First-principles data

| formula | space group | functional | result |
|---|---|---|---|
| InAg2Hf | P2/m, #10 | PET-OMat-S (machine-learned potential) | G_VRH 23.66 GPa; E_VRH 64.83 GPa; ν (Hill average) 0.370; polycrystalline P-wave velocity 3.324 km/s; transverse sound velocity vt of the polycrystalline aggregate 1.510 km/s; elastic-constant Debye temperature TD 185.6 K |
| Pd2SrBaGe6 | Amm2, #38 | SevenNet-l3i5 (machine-learned potential) | G_VRH 17.10 GPa; E_VRH 46.99 GPa; maximum zone-centre phonon frequency ω_max of the modelled cell 187.1 cm-1; alloy formation enthalpy from the I4mm parent compounds BaPdGe3 and SrPdGe3 1.463 meV/atom; ν (Hill average) 0.374; polycrystalline P-wave velocity 3.584 km/s |
| HgCu3Ti4 | I4/mmm, #139 | MACE-MPA-0 (machine-learned potential) | G_VRH 35.62 GPa; E_VRH 96.79 GPa; maximum zone-centre phonon frequency ω_max of the modelled cell 276.9 cm-1; alloy formation enthalpy from the P4/mmm parent compounds TiHg and TiCu 37.33 meV/atom; ν (Hill average) 0.359 |
| In2V3TaC2 | P3m1, #156 | PET-MAD-S 1.6 (machine-learned potential) | G_VRH 87.29 GPa; E_VRH 216.5 GPa; C11 247.3 GPa; C12 82.08 GPa; C13 86.05 GPa; C33 245.6 GPa |
| Cs2SnCl4IBr | I4mm | PET-OMAD-S (machine-learned potential) | G_VRH 6.15 GPa; E_VRH 15.48 GPa; maximum zone-centre phonon frequency ω_max of the modelled cell 280.4 cm-1; alloy formation enthalpy from the I4/mmm parent compounds Cs2SnCl4Br2 and Cs2SnCl4I2 2.456 meV/atom; ν (Hill average) 0.259; polycrystalline P-wave velocity 2.173 km/s |
| Pd5SnAs | P4/mmm | PET-MAD-S 1.6 (machine-learned potential) | G_VRH 45.11 GPa; E_VRH 122.0 GPa; C11 181.4 GPa; C12 125.3 GPa; C13 108.8 GPa; C33 193.0 GPa |
| AlCuPtTi | F-43m, #216 | MACE-MPA-0 (machine-learned potential) | G_VRH 36.87 GPa; E_VRH 102.9 GPa; C11 171.7 GPa; C12 160.1 GPa; C44 96.87 GPa; ν (Hill average) 0.395 |
| WCaRaBaO6 | F-43m, #216 | DFT-PBEsol | G_VRH 66.64 GPa; E_VRH 169.3 GPa; C11 240.1 GPa; C12 64.44 GPa; C44 55.33 GPa |
| Ga2AlZn3Y6 | Immm, #71 | SevenNet-l3i5 (machine-learned potential) | G_VRH 21.05 GPa; E_VRH 56.90 GPa; maximum zone-centre phonon frequency ω_max of the modelled cell 218.2 cm-1; alloy formation enthalpy from the Fm-3m parent compounds Y2ZnAl and Y2ZnGa 1.235 meV/atom; ν (Hill average) 0.352; polycrystalline P-wave velocity 4.142 km/s |
| Cu3NbTi4 | P4/mmm, #123 | MACE-MPA-0 (machine-learned potential) | G_VRH 23.42 GPa; E_VRH 65.62 GPa; C11 127.8 GPa; C12 122.3 GPa; C13 98.82 GPa; C33 112.9 GPa |
| In2GaAl3Sb6 | P3m1 | DFT-PBEsol | G_VRH 24.92 GPa; E_VRH 63.85 GPa; C11 84.50 GPa; C12 34.90 GPa; C13 24.55 GPa; C33 100.5 GPa |
| AgK3Rb2O2Te | Pmm2, #25 | MACE-MPA-0 (machine-learned potential) | G_VRH 10.70 GPa; E_VRH 27.58 GPa; maximum zone-centre phonon frequency ω_max of the modelled cell 524.1 cm-1; alloy formation enthalpy from the P4/mmm parent compounds Rb5AgO2Te and K5AgO2Te 1.666 meV/atom; ν (Hill average) 0.288; polycrystalline P-wave velocity 3.375 km/s |
| InCuNiHf | F-43m, #216 | PET-OMat-S (machine-learned potential) | G_VRH 50.65 GPa; E_VRH 134.8 GPa; C11 170.3 GPa; C12 113.6 GPa; C44 74.74 GPa; ν (Hill average) 0.331 |
| BiIn2LaTe2S2 | P2/m, #10 | DFT-PBEsol | G_VRH 17.35 GPa; E_VRH 44.57 GPa; maximum zone-centre phonon frequency ω_max of the modelled cell 211.6 cm-1; ν (Hill average) 0.284; polycrystalline P-wave velocity 3.099 km/s; transverse sound velocity vt of the polycrystalline aggregate 1.701 km/s |
| platinum digermanide | Fm-3m, #225 | MACE-MPA-0 (machine-learned potential) | G_VRH 29.26 GPa; E_VRH 81.14 GPa; C11 158.6 GPa; C12 99.74 GPa; C44 29.14 GPa; ν (Hill average) 0.387 |
| Ga6Sr4O12Te | I-43m, #217 | DFT-PBEsol | G_VRH 19.36 GPa; E_VRH 53.65 GPa; C11 95.35 GPa; C12 69.80 GPa; C44 25.57 GPa |